DFT results

trimolybdenum silicide (Mo3Si) (space group Pm-3n, No. 223), random distribution of Mo on the Si sublattice, c = 6.2/100 per lattice site, or 25% relative to Si sites only, static ions, directional average; LDA + Kubo-Greenwood on PBEsol geometries (remark: not checked against measurements); residual (zero-temperature) resistivity 71.1 uOhm cm; residual electrical resistivity normalized by defect concentration 11 μΩ cm per % of sites
gas-phase reaction Ir(iPr-amd)(chd) + H2 → IrH(chd) + HiPr-amd, chd: 1,3-cyclohexadiene, iPr-amd: N,N'-diisopropylacetamidinato; PBE0-D3(BJ) (remark: not checked against measurements); enthalpy change of the reaction at 298 K 148.4 kJ mol⁻¹; reaction entropy at a temperature of 298 K and a pressure of 1 bar 81 J/(mol K)
wet chemical oxidation of the Ge-Si bond in SiGe (cluster model Ge(SiH3)3-SiH3) by HO2⁻ in water, reactants plus 3 explicit H2O, etchant conc. 1 M, multistep oxidative route; PBE0-D3(BJ)/SMD//B3LYP-D4 (remark: this method missed its lab check); reactant-complex free energy at 25 °C, referenced to the free reactants 28.6 kJ mol⁻¹; relative Gibbs free energy of Int1 (bond unbroken, 25 °C, separated reactants = 0) 5.6 kJ mol⁻¹; ΔG of IM2 relative to isolated reactants at 25 °C (bond broken, vacated site empty) 6.4 kJ mol⁻¹; Gibbs energy of the third transition state relative to the separated reactants (Ge-O forms and O-O breaks, 25 °C) 33.7 kJ/mol; Gibbs free energy of the product complex relative to the separated reactants at 25 °C -379.3 kJ mol⁻¹
(101)-oriented α-cristobalite SiO2 with a single-silanol surface concentration of 4.9 × 10¹⁴ cm⁻², C atom (in C6H20HfN3O3Zr; bonded to 3 H and N; one of 6 alike) of the adsorbed product of the step Hf-O-H* + Zr(NMe2)4 → Hf-O-Zr(NMe2)3* + HNMe2 (earlier: HfCl4 binds at O-H and loses Cl as HCl, then H2O replaces the grafted group's Cl with OH, releasing HCl (three times)), adsorbate coverage of 0.61 per nm²; r2SCAN ΔSCF on r2SCAN+rVV10 geometries (remark: its lab check passed, but had no case like this; the product may have lower forms); C 1s core-electron binding energy (CEBE) from the adsorbate-free substrate's vacuum level on a scale anchored to one measured line 290.76 eV
Al(acac)(CH3)2 adsorbed on Al-terminated θ-CuAl2(001), acac: acetylacetonate; detailed balance with unit sticking on r2SCAN+rVV10//rev-vdW-DF2 (remark: the same calculation in rev-vdW-DF2 missed its lab check on binding energies); log10 of the rate constant for desorption in s⁻¹ at 200 °C -0.4; log10 of the rate constant for desorption in s⁻¹ at 300 °C 3.2; log10 of the rate constant for desorption in s⁻¹ at 400 °C 5.7
H-covered Si(100)-p(2×1) with all dimers doubly occupied (one H per dimer Si), Cl atom (bonded to Hf; one of 4 alike) of intact adsorbed HfCl4, adsorbate coverage of 0.85 per nm²; PBEsol ΔSCF on r2SCAN+rVV10 geometries (remark: its lab check passed, but had no case like this); Cl 2p3/2 core-electron binding energy (CEBE) from the adsorbate-free substrate's vacuum level on a scale anchored to one measured line 204.34 eV
the reaction Mo((CH3)3CN)2* → Mo((CH3)3CN)* + (CH3)3CN* on Mo(110); harmonic transition-state theory on RPBE//rev-vdW-DF2 (remark: a bond is so stretched that an adsorbate may be little more than its pieces; a ligand is bound by another atom than usual; the saddle is mainly another motion than the bond's breaking); log10 of the backward rate constant in site⁻¹ s⁻¹ at 300 °C and unit coverages 4.4
indium gallium zinc oxide (InGaZnO4) (space group P2/m, No. 10), Fe_{Ga} defect, Ga and Zn ordered in rows, charge +1, spin 2, about Cs symmetry, nucleus: Ga with 4 O at 1.87 to 1.91 Å, 3.1 Å from the atom with the most spin; DD-PBE0 on HSE06 geometries (remark: the isotropic part lacks core polarization); isotropic hf interaction constant a of ⁶⁹Ga 7.79 MHz; anisotropic part (A∥ − a_iso)/2 of the ⁶⁹Ga hyperfine interaction 0.96 MHz
SiO2/Si(001) stack (structure 2), Si atom (bonded to 1 H at 1.49 Å, 1 O at 1.64 Å and 2 Si at 2.32 to 2.47 Å; bonded to the added H; 1.5 Å into the Si from the interface) at interstitial H (charge 0; spin moment 1 μB; 1.9 Å into the Si from the interface) in a stack; HSE06 ΔSCF (remark: atoms' shifts narrowly missed their lab check; one small model of the interface; the mean of any spin-split line; the frozen core made Si's shifts 12% too large in test molecules); ΔEB(Si 2p) referenced to the mean EB inside the Si without the defect 1.09 eV
SiH2(NMe2)2 adsorbed on bare anatase TiO2(101), adsorbed without dissociation, 0.86/nm²; rev-vdW-DF2//r2SCAN+rVV10 (remark: not checked against measurements; partly dissociated, with a bond stretched by over 18%); adsorption energy (negative if bound) -1.30 eV
P21/c HfO2 with N substituting on 3.12% of anion sites, charge-balanced by O vacancies at 1.56% site concentration, unstrained Hf32O61N2 supercell; HSE (remark: not checked against measurements); shortest lattice parameter of the pseudocubic cell 5.134 Å; middle pseudocubic lattice parameter 5.175 Å; longest pseudocubic lattice parameter 5.302 Å
clean (110) surface of tungsten, reaction BuCN → C5H8N* + H* (by C-H scission; BuCN = pentanenitrile), simulation cell cross-section 1.13 nm²; rev-vdW-DF2//r2SCAN+rVV10 (remark: not checked against measurements); reaction energy from the separated reactants to the adsorbed products -3.88 eV